Simulation summary

[r2SCAN] CaPbMo2O8 (space group P-3m1): nearest neighbours (Mo–O) = 1.73 Å, nearest neighbours (Ca–O) = 2.33 Å, nearest neighbours (Pb–O) = 2.61 Å
[r²SCAN+U] Cr₂P₃O₁₀ (space group P2₁/m, monoclinic): nearest neighbours (P–O) = 1.49 Å, nearest neighbours (Cr–O) = 1.94 Å
[r2SCAN] LiSc(CO₃)₂ (space group R3̄, rhombohedral): nearest neighbours (C–O) = 1.28 Å, nearest neighbours (Sc–O) = 2.11 Å, nearest neighbours (Li–O) = 2.19 Å
[r2SCAN] Tl5SbO5 (space group Cmc21): nearest neighbours (Sb–O) = 1.98 Å, nearest neighbours (Tl–O) = 2.42 Å
[r2SCAN] intermetallic MnNi₁₅Zn₄ (space group P4/mmm, tetragonal): nearest neighbours (Ni–Ni) = 2.49 Å, nearest neighbours (Ni–Zn) = 2.49 Å, nearest neighbours (Mn–Ni) = 2.50 Å
[r2SCAN] KGdTe₂O₈ (space group Cmcm, orthorhombic): nearest neighbours (Te–O) = 1.83 Å, nearest neighbours (Gd–O) = 2.26 Å, nearest neighbours (K–O) = 2.69 Å
[r2SCAN] Tl₂PaTe₃O₁₂ (space group R3̄m, rhombohedral): nearest neighbours (Te–O) = 1.93 Å, nearest neighbours (Pa–O) = 2.17 Å, nearest neighbours (Tl–O) = 3.06 Å
[r2SCAN] SrCa2Al9 (space group R-3m): nearest neighbours (Al–Al) = 2.72 Å, nearest neighbours (Ca–Al) = 3.26 Å, nearest neighbours (Sr–Al) = 3.29 Å